First-principles data

r2SCAN gives the (11-20) surface of Al3CuPd2 (space group P-3m1, No. 164) (4.3 Å film) an average nearest-neighbor distance ⟨d_NN⟩ of 2.567 Å, a film thickness (nucleus to nucleus) of 2.155 Å and a shortest interatomic distance d_min of 2.560 Å. r2SCAN gives the (11-20) surface of SnPdAg2 (space group P-6m2, No. 187) (7.5 Å film) an average nearest-neighbor distance ⟨d_NN⟩ of 2.774 Å, a film thickness (nucleus to nucleus) of 7.852 Å and a shortest interatomic distance d_min of 2.609 Å. r2SCAN gives the (311) surface of purple plague (Al2Au) (16.3 Å film) an average nearest-neighbor distance ⟨d_NN⟩ of 2.577 Å, a film thickness (nucleus to nucleus) of 15.15 Å and a shortest interatomic distance d_min of 2.537 Å. r2SCAN gives the (001) surface of SrBaGe3 (space group Cmcm, No. 63) (4.2 Å film) an average nearest-neighbor distance ⟨d_NN⟩ of 2.786 Å, a film thickness (nucleus to nucleus) of 2.526 Å and a shortest interatomic distance d_min of 2.416 Å. HSE06 predicts that the (11-20) surface of ordered PbS0.2Te0.8 (space group R-3m, No. 166) (9.0 Å film) has an average nearest-neighbor distance ⟨d_NN⟩ of 2.954 Å, a film thickness (nucleus to nucleus) of 7.231 Å and a shortest interatomic distance d_min of 2.729 Å. PBEsol gives the (101) surface of Bi4Ti (space group P4/mcc, No. 124) (8.9 Å film) an average nearest-neighbor distance ⟨d_NN⟩ of 2.850 Å, a film thickness (nucleus to nucleus) of 7.137 Å and a shortest interatomic distance d_min of 2.753 Å. PBEsol predicts that a thin (111)-oriented layer of Co6Hf2B (about 9 Å thick (on the ordered crystal's own axes), with Ir for the outermost Co) has an average nearest-neighbor distance ⟨d_NN⟩ of 2.125 Å, a geometric thickness (center to center of the outermost atoms) of 6.800 Å and a distance from a substituted site to the nearest host atom in the film of 2.055 Å. r2SCAN predicts that the (001) surface of Ir4BaSi4 (space group I4/m, No. 87) (8.2 Å film) has an average nearest-neighbor distance ⟨d_NN⟩ of 2.446 Å, a film thickness (nucleus to nucleus) of 6.470 Å and a shortest interatomic distance d_min of 2.295 Å. r2SCAN gives the (101) surface of ScLa4 (space group I4/mmm, No. 139) (3.6 Å film) an average nearest-neighbor distance ⟨d_NN⟩ of 3.439 Å, a film thickness (nucleus to nucleus) of 2.587 Å and a shortest interatomic distance d_min of 3.337 Å. HSE06 gives the (100) surface of CdLiCsTe2 (space group I-4m2, No. 119) (4.6 Å film) an average nearest-neighbor distance ⟨d_NN⟩ of 2.924 Å, a film thickness (nucleus to nucleus) of 5.239 Å and a shortest interatomic distance d_min of 2.677 Å. r2SCAN gives the (11-20) surface of NiInO3 (space group R3c, No. 161) (5.2 Å film) an average nearest-neighbor distance ⟨d_NN⟩ of 1.917 Å, a film thickness (nucleus to nucleus) of 4.241 Å and a shortest interatomic distance d_min of 1.823 Å. HSE06 predicts that the (110) surface of Al2PSb (space group I-42d) (8.2 Å film) has an average nearest-neighbor distance ⟨d_NN⟩ of 2.418 Å, a film thickness (nucleus to nucleus) of 6.782 Å and a shortest interatomic distance d_min of 2.310 Å. PBEsol gives the (11-20) surface of Dy2O2S (space group P-3m1, No. 164) (3.8 Å film) an average nearest-neighbor distance ⟨d_NN⟩ of 2.212 Å, a film thickness (nucleus to nucleus) of 2.046 Å and a shortest interatomic distance d_min of 2.082 Å. r2SCAN gives the (11-20) surface of Al4AgCo2Ir (space group R-3m, No. 166) (6.3 Å film) an average nearest-neighbor distance ⟨d_NN⟩ of 2.499 Å, a film thickness (nucleus to nucleus) of 4.536 Å and a shortest interatomic distance d_min of 2.434 Å. r2SCAN gives the (100) surface of LaPdZnGe2 (space group I-4m2) (6.3 Å film) (remark: doubtful: the cell's symmetry or starting geometry may have kept it from a lower structure) an average nearest-neighbor distance ⟨d_NN⟩ of 2.649 Å, a film thickness (nucleus to nucleus) of 4.715 Å and a shortest interatomic distance d_min of 2.451 Å. HSE06 gives the (100) surface of BeGeN2 (space group Pna21) (7.7 Å film) an average nearest-neighbor distance ⟨d_NN⟩ of 1.690 Å, a film thickness (nucleus to nucleus) of 5.970 Å and a shortest interatomic distance d_min of 1.563 Å.